TASK on r2SCAN geometries gives Si3Ge (P-4m2) with Sb on 0.521% of the Si sites (1.9×10²⁰ cm⁻³) (ordered alloy, periodic array of neutral dopants, site beside 2 Si and 2 Ge, at the undoped r2SCAN lattice, site symmetry mm2, no spin-orbit coupling) (remark: not checked against measurements; another form is close in energy, and other methods may prefer it) an energy of the conduction valley at 0.33 of the way from Γ to Z relative to the band edge (undoped host) of 0.254 eV and a change on doping in the energy of the conduction valley at 0.33 of the way from Γ to Z relative to the band edge of 0.007 eV. TASK on r2SCAN geometries predicts that Si3Ge (P-4m2) with Tl on 3.12% of the Ge sites (3.8×10²⁰ cm⁻³) (ordered alloy, periodic array of neutral dopants, at the undoped r2SCAN lattice, no spin-orbit coupling) (remark: not checked against measurements) has an energy of the conduction valley at 0.33 of the way from Γ to Z relative to the band edge (undoped host) of 0.254 eV and a change on doping in the energy of the conduction valley at 0.33 of the way from Γ to Z relative to the band edge of 0.010 eV.